{"compound": "EuRhGa", "space_group": "P4/nmm", "method": "LDA", "near-Fermi-level density of states (DOS, window half-width ≈ 0.2 eV) [states/eV per atom]": 1.209, "spin polarization around the Fermi energy [%]": 75.91, "largest local spin magnetic moment μ_spin [Bohr magnetons]": 6.684}